PBE+D3(BJ) predicts that BiSb3Te6 [Cm] (+1% biaxial strain in the (100) plane) has a volume of 31.6 Å³ per atom.

r2SCAN gives Cu₅FBr₄ [I4/mmm] (at p = 3 GPa) a density of 6.107 g/cm³ and a change in volume of -5.462 %.

SevenNet-l3i5+D3(BJ) (machine-learned potential) predicts that ordered W₀.₅Mo₀.₅Se₂ [P2₁/m] (+2.4% [100] uniaxial strain) has a volume of 20.5 Å³ per atom.

r2SCAN gives Ni₄Co₂FeMn [Pmm2] (+1% [100] uniaxial strain) a computed band gap of 0.00 eV.